crystal & symmetry & system & method & remark & result \\
\hline
B$_{3}$N$_{6}$NaSr$_{4}$ & Im$\bar{3}$m, #229 & - & HSE06 & - & calculated E$_{gap}$ 3.11 eV \\
HfO$_{6}$Sr$_{4}$ & R$\bar{3}$c, #167 & V$_{\mathrm{Sr}}^{×}$ (8-fold site), simulation box of 44 atoms & r²SCAN & - & mean outward relaxation of the nearest neighbours around the defect 0.191 Å; largest host-atom relaxation distance 0.448 Å \\
TiTaNbMo6 & Fmm2 & (110) surface, 8.6 Å film & optB88-vdW & doubtful: it includes the strain energy of another functional's geometry & surface energy σ 3.03 J m⁻² \\
CoFe$_{2}$Ni$_{5}$ & Pbam, #55 & V$_{\mathrm{Ni}}^{×}$ (site 3 of 3), simulation box of 32 atoms & PBEsol & - & density of states within about 0.4 eV of the Fermi energy 0.833 states/eV per atom; spin polarization around the Fermi energy -49.04 %; cell spin magnetic moment 40.25 μB; maximum spin magnetic moment on a single atom 2.843 μB \\
Ge$_{2}$Si$_{6}$TaTi$_{3}$ & C222, #21 & V$_{\mathrm{Ti}}^{×}$ (next to 4 Ge and 6 Si), 48-atom supercell, elemental reference states & BEEF-vdW & doubtful: it includes the strain energy of another functional's geometry & formation energy 3.39 eV \\
ordered W$_{0.75}$Mo$_{0.25}$S$_{0.75}$Se$_{1.25}$ & Pm, #6 & S$_{\mathrm{i}}^{×}$, simulation box of 24 atoms & HSE06+D3(BJ) & - & calculated maximum gap around the Fermi energy 1.166 eV; calculated E$_{gap}$ (HOMO-LUMO) 1.166 eV \\
Au$_{3}$Y & Pmmn, #59 & - & OFR2 & doubtful: it includes the strain energy of another functional's geometry & formation energy -0.74 eV atom⁻¹ \\
CsLiHgSe2 & Cmme & Cu substituting for Hg, 1 in 6 & B1WC & - & calculated maximum gap around the Fermi energy 2.149 eV; cell spin magnetic moment 1 μB; maximum spin magnetic moment on a single atom 0.209 μB \\